Calculated properties

Task: estimate the PBE0-D3(BJ)//ωB97X-D3(BJ) result for the reactant complex of the gas-phase ligand exchange CuCl + Zn(C2H5)2 → Cu(C2H5) + Zn(C2H5)Cl (singlet) (remark: not checked against measurements).
Answer: ΔH(298 K) relative to separated reactants -136.9 kJ/mol

Task: estimate the ωB97M-V/SMD//B3LYP-D4 result for the attack of HF2⁻, accompanied by NH4⁺, that cleaves the Ge–Si bond of GeH2(SiH3)-SiH3 (a molecular model of SiGe) in water (adduct-free direct pathway, 1 M etchant as a preformed complex, 3 added explicit waters) (remark: this method missed its lab check; the change with temperature is unreliable; ωB97M-V's barriers for Ge and SiGe are far above those from measured etch rates).
Answer: Gibbs energy of activation at 80 °C taken as the largest increase from the reactants or any preceding minimum 174.2 kJ/mol and lg(k/s⁻¹) per bond from Eyring theory at 80 °C and c(preassociated etchant) = 1 mol/L -12.9

Task: estimate the r2SCAN result for an O atom (bonded to 3 In; 2.77 Å from the defect) at an O vacancy holding one H (charge +1; as H on metal; the missing O was bonded to 3 In and 1 Ga; nearest metals Ga at 1.9 Å, In at 2.5 Å, In at 2.5 Å, In at 2.6 Å and Ga at 3.3 Å) in low-density a-InGaZnO4 (ρ = 5.53 g/cm³) (remark: such values missed their lab check; a learned potential made the glass).
Answer: nuclear quadrupole coupling constant C_Q of ¹⁷O 3.66 MHz and EFG asymmetry parameter η 0.55

Task: estimate the rev-vdW-DF2 result for adsorbed CH3CH(CH3)O on N/Ti-terminated TiN(100).
Answer: net Bader charge of the adsorbate -0.59 e, ΔΦ (after minus before adsorption) at one adsorbate per 1.07 nm² 0.12 eV and highest adsorbate normal-mode frequency (harmonic approximation) 3013 cm⁻¹

Q: What does vdW-DF2 give for RuCp2 adsorbed on bare RuAl(110) (coverage 1.00 per nm², reacted: split into RuC10H9 (on Al and Ru) and H (on Ru), 2 Ru-C and 1 C-H bonds opened) (remark: the same calculation in r2SCAN+rVV10 missed its lab check; other products may be lower)?
A: The E_ads for reactive adsorption from the gas phase (negative if exothermic) is -0.40 eV.

Task: estimate the r2SCAN+rVV10 result for a C atom (bonded to 3 H and Al, and to Mo of the surface; one of 3 alike) of intact adsorbed AlMe3 on clean Mo(110) surface (θ = 0.89 nm⁻²) (remark: at best metastable, as a reacted form is lower).
Answer: min. C-H bond distance 1.09 Å, longest C-H bond distance 1.12 Å, r(C-Al) 2.00 Å, C–Mo bond length to the surface 2.64 Å and vertical position with respect to the top non-H surface atom prior to adsorption 2.7 Å

Task: estimate the DD-r2SCAN result for arsenic incorporated on the oxygen sublattice in α-quartz SiO2 [P3221, #154] (net spin moment: 0 μB for charge +1, 1 μB for charge 0) (remark: the spin is unsure; a lower electronic state was found; a lower state was found; such values missed their lab check).
Answer: PL FWHM (0 K, electron capture, initial charge +1) 0.59 eV and full width at half maximum of the emission band at 0 K for hole capture at charge 0 0.56 eV

Q: What does optB88-vdW//rev-vdW-DF2 give for CHOH(a) → HCO(a) + H(a) on NiAl(110)-Al/Ni (remark: not checked against measurements)?
A: The surface reaction energy ΔE, each adsorbate in its own cell is -0.51 eV.

Task: estimate the r2SCAN result for Ti impurity at the (11-23) symmetric tilt boundary with [1-100] tilt axis in hexagonal close-packed Ru (most stable site, solute coverage of 1 atom per 0.83 nm²).
Answer: shortest Ti-Ru distance from the solute 2.66 Å, net atomic charge of the Ti solute (Bader) 1.47 e and Voronoi volume of the Ti solute 15.7 Å^3

Q: What does optB88-vdW//rev-vdW-DF2 give for scission of surface-bound CH2C(CH2)NCCH2 into surface-bound CH2C(CH2)N and CH2C on the Al termination of θ-CuAl2(001) (remark: the same calculation in rev-vdW-DF2 missed its lab check; the surface itself rearranges)?
A: The intrinsic activation energy of the surface step, from the adsorbed reactant is 1.08 eV.

Q: What does r2SCAN ΔSCF on r2SCAN+rVV10 geometries give for an N atom (in C8H23N4Ti; bonded to 2 C and Ti, and to W of the surface; one of 3 alike) of reacted Ti(NMe2)4 (split into C8H23N4Ti (on W) and H (on W)) on bare W(110) (coverage 0.88 per nm²) (remark: not checked against measurements; other products may be lower)?
A: The N 1s binding energy shift with respect to N bound to 2 C and one Ti in gas-phase TDMAT (work function of the adsorbate-free surface added) is 0.91 eV, the initial-state part of the N 1s shift (relative to N bonded to 2 C and Ti in gaseous Ti(NMe2)4, after adding the adsorbate-free surface's work function) is 3.24 eV and the final-state (screening) part of the N 1s shift (relative to N bonded to 2 C and Ti in gaseous Ti(NMe2)4, after adding the adsorbate-free surface's work function) is -2.33 eV.

Q: What does r2SCAN give for interstitial nitrogen in monoclinic HfO2 [P21/c, #14] (net spin moment: 0 μB for charge +3, 1 μB for charge +2) (remark: a lower electronic state was found; such barriers missed their lab check, and real ones can be far lower)?
A: The classical thermal barrier for electron capture from the 1D configuration-coordinate model, starting charge state +3 is 2.10 eV and the non-radiative electron-capture barrier by Marcus theory, starting from charge state +3 is 2.45 eV.

Task: estimate the transition-state theory on rev-vdW-DF2//r2SCAN+rVV10 result for the reaction Si2H6(g) → Si2H5* + H* (dissociative adsorption) at the two atoms of one dimer (bare Si and bare Si) on otherwise Cl-terminated Si(001)-(2×1) (lateral cell area of 2.36 nm²) (remark: r2SCAN+rVV10 missed its lab check on barriers).
Answer: log10(k/s⁻¹) from the adsorbed state at 800 °C 11.0 and log10(k/s⁻¹) from the adsorbed state at 1000 °C 11.2

Task: estimate the PBE0-D3(BJ)/SMD//B3LYP-D4 result for the Si–Si cleavage step in silicon wet etching by aqueous HF/acetic acid (cluster model SiH(SiH3)2-SiH3) (associative route in 1 M pre-associated etchant with 3 extra explicit solvent waters) (remark: this method missed its lab check).
Answer: G(reactant complex) − G(separated reactants) at 25 °C 31.2 kJ/mol, Gibbs activation energy ΔG‡ of TS1 measured from the separate reactants (3 H transfers with formation of the Si-F bond, 25 °C) 101.5 kJ/mol, Gibbs free energy of the intermediate (adduct) relative to the separated reactants at 25 °C 87.1 kJ/mol, G(TS2) − G(separated reactants) for Si–Si cleavage with H transfer at 25 °C 130.4 kJ/mol and ΔG_PC relative to isolated reactants (T = 25 °C) -11.6 kJ/mol

Task: estimate the r2SCAN-D4/SMD//B3LYP-D4 result for Si–N bond scission by HF in water for the SiH2(NH2)–NHSiH3 cluster model of H-rich SiN_x or polysilazane (microsolvated by 3 extra waters, 1 mol/L etchant, associative route) (remark: this method missed its lab check; probably overstates the barrier, as another protonated group would leave first; ωB97M-V's Si-N barriers are far below those from measured etch rates).
Answer: Gibbs energy of activation at 25 °C taken as the largest increase from the reactants or any preceding minimum 49.6 kJ/mol and log10 of the pseudo-first-order Eyring rate constant per bond in s⁻¹ at 25 °C and 1 mol/L etchant 4.1

Q: What does RPBE//rev-vdW-DF2 give for NO_ads → N_ads + O_ads on CoAl(110), Al/Co-terminated (remark: not checked against measurements)?
A: The surface reaction energy ΔE, each adsorbate in its own cell is -1.73 eV.